According to r2SCAN meta-GGA, the (110) facet of BiCa (space group P4/mmm) (13.1 Å thick layer) has a density of states within about 0.2 eV of the Fermi level of 0.443 states/eV per atom.